First-principles data

CdZn4S3Se2 (R3m) / PET-MAD-S 1.6 (machine-learned potential) / formation energy -0.90 eV per atom